DFT results

At the r2SCAN level, TiCo₂Zn intermetallic in #123 shows an average QTAIM charge of Ti of 1.37 e, an average QTAIM charge of Co of -0.69 e and an average QTAIM charge of Zn of 0.01 e. At the r2SCAN level, the lanthanum fluoride LaF₃ in #165 shows an average QTAIM charge of La of 2.41 e and an average QTAIM charge of F of -0.80 e. According to r²SCAN+rVV10, KCaInSe3 in Cmcm has an average QTAIM charge of K of 0.83 e, an average QTAIM charge of Ca of 1.50 e, an average QTAIM charge of In of 1.01 e and an average QTAIM charge of Se of -1.11 e. According to r2SCAN, the scandium molybdenum boride ScMo₂B₂ in #127 has an average QTAIM charge of Sc of 1.37 e, an average QTAIM charge of Mo of 0.33 e and an average QTAIM charge of B of -1.02 e. According to r²SCAN+U, V₂OF₅ in #1 has an average QTAIM charge of V of 2.24 e, an average QTAIM charge of O of -0.90 e and an average QTAIM charge of F of -0.71 e. According to r²SCAN+U+rVV10, CoSiF6·6H2O in P-1 has an average QTAIM charge of Co of 1.50 e, an average QTAIM charge of H of 0.64 e, an average QTAIM charge of Si of 3.41 e, an average QTAIM charge of O of -1.24 e and an average QTAIM charge of F of -0.86 e. According to r²SCAN+rVV10, YBi intermetallic in #194 has an average QTAIM charge of Y of 1.69 e and an average QTAIM charge of Bi of -1.69 e. At the r²SCAN+U+rVV10 level, CrF5 in C2/c shows an average QTAIM charge of Cr of 2.47 e and an average QTAIM charge of F of -0.49 e. At the r2SCAN level, the thallium bismuth plutonium oxide TlBi₂PuO₈ in #12 shows an average QTAIM charge of Tl of 1.60 e, an average QTAIM charge of Bi of 2.05 e, an average QTAIM charge of Pu of 2.77 e and an average QTAIM charge of O of -1.06 e. At the r2SCAN level, La₅RhZn₄ intermetallic in #123 shows an average QTAIM charge of La of 1.17 e, an average QTAIM charge of Rh of -1.54 e and an average QTAIM charge of Zn of -1.08 e. According to r2SCAN, Ba6RhAg2Au in P21/c has an average QTAIM charge of Ba of 1.02 e, an average QTAIM charge of Rh of -1.85 e, an average QTAIM charge of Ag of -1.41 e and an average QTAIM charge of Au of -1.44 e. At the r2SCAN level, Zr2Ti3Si4 in P21/c shows an average QTAIM charge of Zr of 1.41 e, an average QTAIM charge of Ti of 1.20 e and an average QTAIM charge of Si of -1.60 e. At the r²SCAN+rVV10 level, the sodium actinium plutonium selenide Na₃Ac₂PuSe₆ in #12 shows an average QTAIM charge of Na of 0.86 e, an average QTAIM charge of Ac of 1.98 e, an average QTAIM charge of Pu of 1.75 e and an average QTAIM charge of Se of -1.38 e. At the r2SCAN level, Ca₆Au₅Bi intermetallic in #65 shows an average QTAIM charge of Ca of 1.39 e, an average QTAIM charge of Au of -1.38 e and an average QTAIM charge of Bi of -1.46 e. At the r2SCAN level, NdSm₂Tb₅ intermetallic in #55 shows an average QTAIM charge of Nd of 0.02 e, an average QTAIM charge of Sm of 0.05 e and an average QTAIM charge of Tb of -0.02 e. According to r2SCAN, Ca2MgAg3 in P63/mmc has an average QTAIM charge of Ca of 1.32 e, an average QTAIM charge of Mg of 1.19 e and an average QTAIM charge of Ag of -1.28 e. At the r2SCAN level, YCuZn intermetallic in #12 shows an average QTAIM charge of Y of 1.62 e, an average QTAIM charge of Cu of -0.94 e and an average QTAIM charge of Zn of -0.68 e. According to r²SCAN+rVV10, KInAl2Cl8 in R-3 has an average QTAIM charge of K of 0.90 e, an average QTAIM charge of In of 0.86 e, an average QTAIM charge of Al of 2.46 e and an average QTAIM charge of Cl of -0.83 e. According to r2SCAN, Ag₃Ga₅ intermetallic in #44 has an average QTAIM charge of Ag of -0.16 e and an average QTAIM charge of Ga of 0.10 e. At the r2SCAN level, ScZr₁₂Al₃ intermetallic in #123 shows an average QTAIM charge of Sc of 1.18 e, an average QTAIM charge of Zr of 0.22 e and an average QTAIM charge of Al of -1.27 e. According to r²SCAN+rVV10, InNa₂SbCl₆ in #146 has an average QTAIM charge of Na of 0.88 e, an average QTAIM charge of In of 0.82 e, an average QTAIM charge of Sb of 1.70 e and an average QTAIM charge of Cl of -0.71 e. At the r2SCAN level, the calcium iron germanide CaFe₂Ge₃ in #63 shows an average QTAIM charge of Ca of 1.38 e, an average QTAIM charge of Fe of 0.09 e and an average QTAIM charge of Ge of -0.52 e. According to r²SCAN+rVV10, TlGeBr₂Cl in #8 has an average QTAIM charge of Tl of 0.76 e, an average QTAIM charge of Ge of 1.04 e, an average QTAIM charge of Br of -0.58 e and an average QTAIM charge of Cl of -0.65 e. At the r²SCAN+rVV10 level, the rubidium chromium uranium sulfide Rb₂Cr₂US₆ in #12 shows an average QTAIM charge of Rb of 0.82 e, an average QTAIM charge of Cr of 1.40 e, an average QTAIM charge of U of 2.11 e and an average QTAIM charge of S of -1.09 e. According to r²SCAN+U, CaCoAsO₅H in #19 has an average QTAIM charge of Ca of 1.66 e, an average QTAIM charge of Co of 1.43 e, an average QTAIM charge of H of 0.62 e, an average QTAIM charge of As of 2.79 e and an average QTAIM charge of O of -1.30 e. According to r²SCAN+U, BiMoO4 in Pnc2 has an average QTAIM charge of Bi of 2.07 e, an average QTAIM charge of Mo of 2.60 e and an average QTAIM charge of O of -1.17 e. At the r²SCAN+U level, KV2(P2O7)2 in P-1 shows an average QTAIM charge of K of 0.90 e, an average QTAIM charge of V of 2.23 e, an average QTAIM charge of P of 3.89 e and an average QTAIM charge of O of -1.49 e. At the r2SCAN level, Cu₃Ag₂Au₂ intermetallic in #12 shows an average QTAIM charge of Cu of 0.23 e, an average QTAIM charge of Ag of 0.10 e and an average QTAIM charge of Au of -0.45 e. According to r²SCAN+rVV10, Y4Cu3Bi8 in P-4m2 has an average QTAIM charge of Y of 1.64 e, an average QTAIM charge of Cu of -0.30 e and an average QTAIM charge of Bi of -0.71 e. According to r²SCAN+rVV10, NiKPS₄ in #136 has an average QTAIM charge of K of 0.85 e, an average QTAIM charge of Ni of 0.60 e, an average QTAIM charge of P of 1.60 e and an average QTAIM charge of S of -0.76 e. At the r2SCAN level, Y₂ZrRh₂ intermetallic in #71 shows an average QTAIM charge of Y of 1.57 e, an average QTAIM charge of Zr of 0.82 e and an average QTAIM charge of Rh of -1.98 e. According to r2SCAN, the lithium chromium nitride Li₇CrN₄ in #137 has an average QTAIM charge of Li of 0.86 e, an average QTAIM charge of Cr of 1.64 e and an average QTAIM charge of N of -1.91 e.